Relaxed structures from a DFT study of a Ga vacancy near the interface of SiO2 on GaN(1-100)

They can include metastable forms and reference structures, such as a clean host or a free molecule. Learned potentials proposed many of the starting structures, and made any amorphous part.

A periodic cell (Ga159H8N160O140Si70, net moment 3 μB), relaxed in HSE06:
537
Lattice="12.7344 10.3688 0 -12.7344 10.3688 0 -0.7418 0.9081 25.2844" pbc="T T T"
N -1.836 4.703 0.419
N -1.837 15.073 0.421
Ga -1.825 2.729 0.596
N 4.577 4.838 0.634
Ga 1.396 8.045 0.606
N -11.267 10.039 0.605
N 1.468 10.037 0.602
Ga -1.824 13.098 0.605
N 4.581 15.207 0.631
Ga 1.398 18.418 0.605
Ga 1.408 2.795 0.691
N -5.017 4.611 0.699
N 1.4 4.747 0.674
Ga -1.799 7.936 0.658
Ga -4.992 8.02 0.702
Ga 7.74 8.019 0.699
N -1.879 9.892 0.655
N 10.856 9.891 0.65
Ga 1.418 13.166 0.676
N -5.02 14.98 0.703
N 1.405 15.119 0.664
Ga -1.799 18.306 0.655
Ga -8.179 8.058 0.807
Ga 4.554 8.056 0.806
N -8.108 10.013 0.832
N 4.626 10.011 0.829
Ga -8.139 13.25 0.808
Ga 4.602 13.249 0.801
N -5.032 9.989 0.914
N 7.701 9.988 0.907
Ga 7.737 13.066 0.941
Ga -5.001 13.068 0.95
Ga -0.211 0.24 1.499
Ga -3.393 5.362 1.545
Ga -0.249 5.423 1.472
Ga -0.208 10.608 1.502
Ga -3.396 15.735 1.541
Ga -0.243 15.798 1.46
N -0.22 2.189 1.576
Ga 2.97 5.48 1.598
N -3.388 7.31 1.629
N -0.181 7.374 1.588
N -0.206 12.56 1.563
Ga 2.975 15.851 1.593
N -3.389 17.682 1.627
N -0.179 17.749 1.586
Ga -6.559 5.426 1.653
Ga 6.171 5.427 1.655
N -6.572 7.37 1.689
N 2.923 7.422 1.674
N 6.162 7.37 1.689
Ga -3.382 10.583 1.734
Ga 9.351 10.582 1.724
Ga -9.744 10.652 1.695
Ga 2.991 10.651 1.691
N -3.327 12.53 1.739
N 9.408 12.526 1.725
N -9.749 12.602 1.687
N 2.991 12.603 1.68
N 2.924 17.793 1.673
Ga -6.584 10.637 1.842
Ga 6.151 10.637 1.837
N -6.62 12.576 1.838
N 6.119 12.575 1.832
N -0.216 15.162 3.338
Ga -0.223 2.821 3.417
N -3.384 4.772 3.418
N -0.227 4.784 3.35
N 2.974 4.81 3.436
Ga -0.196 7.999 3.424
N -0.198 9.96 3.375
Ga -0.183 13.209 3.401
N -3.392 15.152 3.416
N 2.976 15.182 3.433
Ga -0.197 18.38 3.422
N -0.203 20.343 3.376
Ga -3.36 2.82 3.521
Ga 2.968 2.854 3.506
Ga -9.788 8.028 3.502
Ga -6.573 7.999 3.526
Ga -3.383 7.964 3.467
Ga 2.943 8.024 3.502
Ga 6.159 8.002 3.525
Ga 9.351 7.974 3.465
N -3.383 9.92 3.53
N 9.353 9.931 3.525
N -9.765 9.984 3.501
N 2.97 9.982 3.498
Ga -3.383 13.212 3.543
Ga 2.981 13.225 3.497
N -6.58 15.173 3.497
N 6.156 15.17 3.493
N -6.583 9.949 3.613
N 6.15 9.95 3.61
Ga -6.59 13.223 3.61
Ga 6.155 13.221 3.606
N -1.758 12.487 4.231
Ga -1.787 5.414 4.346
Ga 1.354 5.424 4.341
Ga -1.783 15.782 4.315
Ga 1.359 15.808 4.337
N -1.771 2.177 4.411
N 1.358 2.206 4.38
Ga -4.963 5.418 4.391
Ga 4.547 5.444 4.403
N -8.192 7.389 4.425
N -4.97 7.361 4.421
N -1.774 7.364 4.388
N 1.36 7.374 4.413
N 4.541 7.389 4.425
N 7.764 7.372 4.421
Ga -11.379 10.618 4.373
Ga -1.765 10.563 4.39
Ga 1.356 10.615 4.37
Ga 10.965 10.587 4.383
N -4.965 12.556 4.45
N 1.372 12.575 4.368
N 7.778 12.555 4.447
Ga -4.967 15.801 4.393
Ga 4.552 15.813 4.4
N -1.774 17.742 4.378
N 1.36 17.756 4.412
Ga -8.192 10.616 4.461
Ga -4.961 10.593 4.457
Ga 4.542 10.616 4.457
Ga 7.772 10.596 4.454
N -8.198 12.572 4.46
N 4.544 12.572 4.455
Ga -1.794 2.825 6.236
Ga 1.361 2.832 6.219
N -4.972 4.782 6.232
N -1.797 4.782 6.199
N 1.363 4.788 6.193
N 4.556 4.797 6.24
Ga -1.779 7.993 6.234
Ga 1.371 8.012 6.248
N -11.365 9.975 6.213
N -1.785 9.95 6.222
N 1.365 9.966 6.207
N 10.951 9.953 6.223
Ga 1.357 13.22 6.191
N -4.981 15.16 6.231
N 1.372 15.167 6.186
N 4.562 15.165 6.237
N -1.797 15.345 6.192
Ga -1.778 18.36 6.234
Ga -8.186 8.018 6.268
Ga -4.976 8.004 6.258
Ga 4.543 8.019 6.267
Ga 7.756 8.011 6.26
N -8.187 9.969 6.276
N -4.974 9.953 6.275
N 4.542 9.97 6.273
N 7.758 9.962 6.276
Ga -8.188 13.211 6.275
Ga -4.975 13.215 6.259
Ga 4.554 13.211 6.27
Ga 7.767 13.196 6.27
Ga 1.374 18.388 6.251
Ga -0.217 5.421 7.147
Ga 2.948 5.431 7.139
Ga -0.219 10.591 7.149
N -9.787 12.564 7.148
N 2.948 12.568 7.137
Ga 2.956 15.802 7.137
N -0.216 2.188 7.155
Ga -3.377 5.415 7.153
N -6.586 7.375 7.167
N -3.369 7.366 7.157
N -0.199 7.373 7.203
N 2.951 7.383 7.201
N 6.145 7.379 7.167
Ga -9.786 10.609 7.163
Ga -6.579 10.608 7.162
Ga -3.36 10.588 7.154
Ga 2.939 10.612 7.157
Ga 6.147 10.606 7.16
Ga 9.365 10.599 7.156
N -0.092 12.509 7.223
N -6.58 12.567 7.164
N 6.162 12.564 7.162
N 9.357 12.557 7.181
Ga -6.577 15.798 7.155
Ga -3.397 15.775 7.169
Ga -0.196 15.785 7.158
Ga 6.166 15.794 7.151
N -3.376 17.741 7.162
N -0.19 17.75 7.208
N 2.955 17.755 7.201
Ga -0.208 20.968 7.157
N -3.534 12.499 7.287
Ga -0.225 2.831 8.98
N -3.382 4.78 8.996
N -0.222 4.789 8.99
N 2.952 4.793 8.971
Ga -6.591 8.015 9.005
Ga -3.364 8.008 8.989
Ga 6.14 8.015 9.006
N -9.779 9.969 8.991
N -6.587 9.966 8.983
N -3.379 9.96 8.992
N -0.212 9.956 8.988
N 2.949 9.972 8.986
N 6.141 9.965 8.982
N 9.352 9.971 8.989
Ga -9.776 13.204 8.97
Ga -6.568 13.207 8.995
Ga -0.252 13.219 8.989
Ga 2.949 13.204 8.961
Ga 6.161 13.207 8.99
Ga 9.341 13.198 9.019
N -6.566 15.162 8.994
N -3.384 15.158 9.01
N -0.223 15.167 8.998
N 2.951 15.164 8.969
N 6.168 15.16 8.99
Ga -3.366 18.385 8.989
N -0.205 20.334 8.991
Ga -0.183 8.01 9.057
Ga 2.952 8.025 9.056
Ga -3.386 13.216 9.054
Ga -0.179 18.386 9.059
Ga 2.956 18.393 9.057
N -1.802 2.198 9.939
N 1.368 2.176 9.861
Ga -4.967 5.402 9.934
Ga 4.555 5.439 9.876
Ga 1.368 5.452 9.907
N -4.971 7.355 9.86
N 7.761 7.359 9.861
Ga -11.356 10.58 9.936
Ga -8.183 10.592 9.906
Ga -4.993 10.624 9.872
Ga -1.791 10.605 9.909
Ga 1.37 10.583 9.929
Ga 4.544 10.593 9.902
Ga 7.734 10.623 9.871
Ga 10.945 10.607 9.908
N 1.359 12.55 9.861
N -8.17 12.554 9.867
N 4.558 12.554 9.86
N 7.737 12.579 9.947
Ga -4.973 15.776 9.944
Ga 1.371 15.823 9.911
Ga 4.556 15.807 9.872
Ga -1.806 5.407 9.95
N -8.185 7.389 9.978
N -1.782 7.36 9.952
N 4.546 7.39 9.978
N -5.001 12.581 9.97
N -1.804 12.568 9.957
Ga -1.806 15.79 9.956
N -1.782 17.741 9.953
N 1.399 7.397 10.077
N 1.401 17.768 10.08
Ga 1.374 2.869 11.638
Ga -4.963 8.032 11.643
Ga 7.77 8.035 11.645
Ga 1.372 13.239 11.639
N 1.359 4.832 11.716
N 4.559 4.801 11.678
N -8.204 9.957 11.725
N -5.014 9.977 11.671
N -1.788 9.951 11.724
N 4.529 9.958 11.721
N 7.719 9.979 11.669
N 10.947 9.955 11.724
Ga -8.183 13.213 11.667
Ga 4.549 13.213 11.66
N 1.36 15.202 11.719
N 4.559 15.17 11.674
Ga -1.796 2.846 11.775
N -4.949 4.774 11.794
N -1.831 4.794 11.803
Ga -8.16 8.022 11.843
Ga -1.779 8.003 11.772
Ga 4.572 8.023 11.842
N -11.351 9.931 11.759
N 1.381 9.931 11.753
Ga -5.026 13.202 11.828
Ga -1.795 13.217 11.791
Ga 7.711 13.201 11.809
N -4.951 15.145 11.804
N -1.83 15.167 11.807
Ga -1.778 18.376 11.775
Ga 1.408 8.012 12.011
Ga 1.41 18.381 12.015
N -9.788 12.595 12.518
N 2.947 12.594 12.515
N -0.167 2.146 12.611
N -6.485 7.33 12.605
N 6.247 7.333 12.607
N -3.416 7.42 12.646
Ga -3.411 10.579 12.59
Ga 9.322 10.582 12.588
N -3.399 12.513 12.649
N -0.164 12.514 12.617
N 9.335 12.515 12.635
Ga 6.145 15.742 12.647
N -3.416 17.793 12.647
Ga -0.216 5.367 12.747
Ga 2.981 5.409 12.653
Ga -6.602 10.542 12.663
Ga -0.204 10.544 12.69
Ga 6.13 10.545 12.658
Ga -9.775 10.614 12.714
Ga 2.957 10.613 12.71
N -6.649 12.505 12.73
N 6.089 12.507 12.717
Ga -6.593 15.744 12.655
Ga 2.984 15.777 12.653
Ga -0.204 20.915 12.691
Ga -3.395 5.439 12.81
Ga -0.214 15.738 12.752
Ga -3.394 15.812 12.815
N -0.244 7.322 12.904
N -0.244 17.693 12.907
N 3.1 7.367 13.101
N 3.102 17.735 13.102
H -3.37 12.777 13.633
H 9.362 12.786 13.618
Si 0.034 2.762 14.241
O -0.188 4.34 14.247
O 2.877 4.443 14.152
Si -6.362 7.961 14.25
Si 6.37 7.967 14.25
O -6.64 9.53 14.182
O 6.091 9.536 14.179
O -3.576 9.77 14.185
O 9.157 9.776 14.183
H -9.85 10.278 14.197
H 2.881 10.276 14.192
Si 0.041 13.13 14.246
Si -9.847 13.228 14.159
Si 2.895 13.226 14.157
O -6.757 14.772 14.181
O 2.887 14.81 14.151
O 5.984 14.772 14.173
Si -3.519 8.178 14.25
O -0.229 9.612 14.262
Si -6.989 13.203 14.333
Si 5.754 13.203 14.323
O -0.182 14.709 14.25
Si -3.521 18.553 14.251
O -0.23 19.984 14.264
Si -0.587 8.076 14.509
Si -0.589 18.448 14.511
O -3.279 5.045 14.591
O -3.272 15.419 14.594
O 1.502 2.297 14.778
O -8.472 12.719 14.82
O 1.51 12.667 14.781
O 4.272 12.715 14.81
O -7.523 7.073 14.939
O 5.21 7.079 14.939
Si 3.634 7.483 14.88
O -4.906 7.599 14.884
O 7.826 7.606 14.885
O -2.131 7.754 14.932
Si 3.636 17.848 14.881
O -2.133 18.13 14.934
O -1.088 1.935 15.053
O -1.08 12.303 15.059
O -6.081 12.526 15.449
O 6.666 12.527 15.436
O -9.041 8.911 15.68
O 3.69 8.915 15.68
O 2.85 6.45 15.837
O 0.159 7.388 15.755
O 2.85 16.817 15.837
O 0.156 17.758 15.757
Si -3.383 4.724 16.161
Si -3.38 15.093 16.162
O -4.843 4.146 16.508
O -4.84 14.514 16.502
Si -1.374 2.309 16.594
O -2.357 3.555 16.595
Si -1.37 12.679 16.599
O -2.355 13.924 16.596
Si -5.473 13.087 16.829
Si 7.26 13.085 16.824
O -4.495 11.869 17.156
O 8.237 11.868 17.155
O 0.025 2.73 17.266
O -3.136 5.884 17.256
Si -8.837 9.159 17.285
Si 3.897 9.162 17.285
O 0.027 13.102 17.273
O -3.136 16.251 17.259
Si 0.096 7.587 17.373
O -1.965 11.418 17.405
O 10.767 11.416 17.401
Si 0.094 17.955 17.376
Si 2.785 6.415 17.467
Si 2.783 16.782 17.467
O 0.4 9.161 17.584
O -9.941 10.288 17.645
O 2.794 10.291 17.647
O 0.399 19.528 17.586
O 1.245 6.587 17.924
O 1.243 16.954 17.924
O -9.106 7.704 17.959
O 3.629 7.706 17.958
O -7.452 9.625 18.006
O 5.282 9.627 18.006
O 3.415 5.098 18.148
O 6.286 13.343 18.068
O -6.438 13.352 18.078
O 3.413 15.464 18.148
O -1.253 7.287 18.184
Si -3.374 11.464 18.199
Si 9.359 11.463 18.197
O -1.254 17.654 18.188
Si -11.292 9.987 18.482
Si 1.442 9.987 18.483
Si -2.619 6.551 18.626
Si -2.621 16.918 18.63
Si 0.435 2.507 18.809
O -3.701 10.042 18.805
O 9.033 10.04 18.803
Si 0.435 12.875 18.816
O 1.652 3.461 19.115
O -3.789 7.533 19.143
O -11.919 11.336 19.057
O 0.814 11.335 19.061
O 1.651 13.829 19.125
O -3.791 17.9 19.144
Si 3.103 4.038 19.341
O -3.311 12.617 19.332
O 9.423 12.617 19.33
Si 3.102 14.407 19.344
O -8.577 13.2 19.4
O 4.157 13.2 19.404
Si -6.994 12.945 19.527
Si 5.739 12.944 19.524
Si -7.104 9.861 19.598
Si 5.629 9.861 19.599
O 1.846 9.009 19.677
O 1.847 19.38 19.678
O -0.775 2.94 19.764
Si -4.178 8.92 19.844
Si 8.557 8.92 19.843
O -6.691 11.401 19.828
O 6.042 11.402 19.831
O -0.775 13.308 19.771
O -2.301 5.618 19.936
O -2.305 15.984 19.939
O -5.792 9 20.046
O 6.943 9.002 20.046
Si -2.131 2.404 20.429
Si -2.132 12.77 20.433
O -8.419 9.585 20.523
O 4.314 9.582 20.523
O -6.338 13.79 20.749
O 6.401 13.795 20.739
O 3.115 4.705 20.802
Si -9.81 8.795 20.84
Si 2.923 8.79 20.839
O 3.117 15.078 20.803
O 3.334 7.254 20.926
O 3.335 17.627 20.929
O -1.84 11.29 20.97
O 10.896 11.293 20.968
O -4.565 5.337 21.161
O 5.479 5.817 21.23
O -3.312 9.115 21.215
O 9.426 9.117 21.212
O -4.569 15.701 21.165
O 5.482 16.19 21.226
Si -2.965 5.091 21.325
Si -2.969 15.457 21.328
O -2.635 3.512 21.482
Si 3.882 5.897 21.531
O -2.637 13.877 21.486
Si -6.041 15.158 21.549
Si 6.697 15.162 21.544
Si 3.886 16.27 21.53
O -0.678 8.996 21.783
Si -2.021 9.921 21.8
O -0.672 19.369 21.779
Si -2.018 20.291 21.797
O -10.67 9.171 22.143
O 2.061 9.162 22.142
O -2.385 5.77 22.712
O -2.387 16.136 22.713
Si 0.584 9.296 22.792
Si 0.586 19.672 22.791
O 3.487 5.796 23.109
O -12.415 10.887 23.122
O 0.319 10.88 23.12
O 3.492 16.168 23.108
O -6.029 15.048 23.172
O 6.709 15.053 23.167
O -2.207 10.428 23.317
O 10.529 10.425 23.314
O -4.519 11.044 23.839
O 8.217 11.043 23.834
O -7.3 11.079 23.9
O 5.434 11.073 23.894
O -10.099 11.268 23.855
O 2.636 11.259 23.851
O -4.458 6.608 23.954
O -4.461 16.972 23.957
Si -2.853 6.466 24.108
O -7.097 6.821 24.134
O 5.633 6.815 24.136
Si -2.856 16.833 24.108
O 0.557 8.437 24.154
O 0.558 18.811 24.152
Si -5.829 5.856 24.254
Si -2.987 11.405 24.298
Si 9.749 11.404 24.292
Si -11.632 11.664 24.268
Si 1.104 11.659 24.264
Si -5.832 16.221 24.257
O -2.64 2.596 24.372
O 0.795 2.857 24.373
Si 4.043 6.621 24.371
O -2.291 7.923 24.38
O -2.646 12.967 24.379
O 0.802 13.221 24.362
Si 4.047 16.992 24.37
O -2.292 18.289 24.379
O -9.249 8.1 24.526
O 3.484 8.098 24.526
H -5.694 8.736 24.472
H 7.039 8.73 24.47
Si 6.865 11.539 24.549
Si -8.698 11.675 24.51
Si 4.037 11.67 24.505
O 4.082 13.262 24.547
Si -5.868 11.541 24.557
O -8.651 13.267 24.553
O -5.772 13.112 24.674
O 6.956 13.11 24.663
H 0.69 5.99 24.994
H 0.699 16.365 24.984
